Computed values

| Compound | Symmetry | Case | Functional | Result |
|---|---|---|---|---|
| CrNaGe2O6 pyroxene | - | at 300 K | r²SCAN+U | lattice thermal conductivity 4.6 W/(m K); isotopically pure lattice thermal conductivity 4.6 W/(m K); lattice thermal conductivity in 100 nm grains 3.5 W/(m K); lattice thermal diffusivity 1.7 mm²/s; isochoric heat capacity 2.65 MJ/(m³ K); heat capacity weighted anharmonic linewidth percent of frequency 2.3 |
| Mg2CdZnO4 | I-42m | at 300 K | DFT-r2SCAN | lattice thermal conductivity 22 W/(m K); isotopically pure lattice thermal conductivity 23 W/(m K); lattice thermal conductivity in 100 nm grains 12 W/(m K); lattice thermal diffusivity 8.7 mm²/s; isochoric heat capacity 2.52 MJ/(m³ K); heat capacity weighted anharmonic linewidth percent of frequency 0.87 |
| IrSc6O12 | R-3, No. 148 | at 600 K | DFT-r2SCAN | lattice thermal conductivity (a) 3.4 W/(m K); lattice thermal conductivity (b) 3.4 W/(m K); lattice thermal conductivity (c) 3.8 W/(m K) |
| ordered AlSb0.25As0.75 | P-43m, No. 215 | at 600 K | r²SCAN+rVV10 | lattice thermal conductivity 22 W/(m K); isotopically pure lattice thermal conductivity 22 W/(m K); lattice thermal conductivity in 100 nm grains 9.6 W/(m K); lattice thermal diffusivity 13 mm²/s; isochoric heat capacity 1.66 MJ/(m³ K); heat capacity weighted anharmonic linewidth percent of frequency 0.71 |